Simulation summary

Within r²SCAN, Y3Ni2Zn4 [C2/m] is found to have a L* of 82, a CIELAB a* of 1, a b* of 2 and a C*ab of 2.
Within r²SCAN, intermetallic Mg3Ga4Al2 [C2/m] is found to have a minimum Ga–Ga interatomic distance of 2.48 angstrom, a first-neighbor distance r(Ga–Al) of 2.49 angstrom and a first-neighbor distance r(Mg–Ga) of 2.71 angstrom.
intermetallic CrAu5 [Cm] was studied in r²SCAN, where its average net Bader charge per Cr atom equals 0.94 e and its average net Bader charge per Au atom equals -0.19 e.
Within r²SCAN, the niobium antimonide Nb5Sb4 [I4/m] is found to have a bulk modulus B of 100 GPa.